Crystal & Space group & Theory & Result \\
\hline
monoclinic Zr$_4$ON$_3$F$_5$ & No. 14 & r²SCAN & occupation n_4d per Zr atom 1.8; barycentre of the filled part of the Zr 4d band referenced to the valence band edge E$_v$ -3.73 eV; occupation n_2p per O atom 4.9; barycentre of the filled part of the O 2p band referenced to the valence band edge E$_v$ -4.00 eV; occupation n_2p per N atom 4.1; barycentre of the filled part of the N 2p band referenced to the valence band edge E$_v$ -2.11 eV \\
trigonal NaTlAu$_2$Te$_2$ & No. 164 & r2SCAN+rVV10 & occupation n_6s per Tl atom 2.0; normalized first moment of the occupied Tl 6s projected density of states about E$_F$ -5.55 eV; occupation n_6p per Tl atom 1.1; occupation n_5d per Au atom 9.7; normalized first moment of the occupied Au 5d projected density of states about E$_F$ -4.57 eV; occupation n_5s per Te atom 1.8 \\